Simulation summary

When MoPt$_{2}$ in Immm (-3% strain along [010], no Poisson relaxation) is calculated with GGA-PBEsol, the lowest optical phonon at the zone centre (negative if imaginary) is 123.1 cm⁻¹.
We ran GGA-PBEsol on AlSn$_{3}$Cu$_{2}$ in Fmm2 and found that its lowest optical phonon at the zone centre (negative if imaginary) is 70.78 cm⁻¹.
We ran EDIP (force field) on open-framework Si (Si24) ((010)-plane biaxial strain: -1%) and found that its lowest optical phonon at the zone centre (negative if imaginary) is 11.35 cm⁻¹.
We ran r2SCAN meta-GGA on CoGa2S4 in I-4 and found that its lowest optical phonon at the zone centre (negative if imaginary) is 121.8 cm⁻¹.
When BaCaMg in I4mm ((110)-plane biaxial strain: +1%) is calculated with PET-OMat-S (machine-learned potential), the lowest optical phonon at the zone centre (negative if imaginary) is 79.97 cm⁻¹.
We ran HISS on L12 NbRu$_{3}$ in Pm$\bar{3}$m and found that its lowest optical phonon at the zone centre (negative if imaginary) is 132.0 cm⁻¹.
When CsAlTe$_{2}$ in Ama2 is calculated with r2SCAN meta-GGA, the lowest optical phonon at the zone centre (negative if imaginary) is 20.57 cm⁻¹, the mean electronic relative permittivity is 3.929 and the long-wavelength refractive index (mean over directions) is 1.982.
When FeIr2Cd3 in P4/mmm is calculated with GGA-PBEsol (remark: not the ground state), the lowest optical phonon at the zone centre (negative if imaginary) is 79.47 cm⁻¹.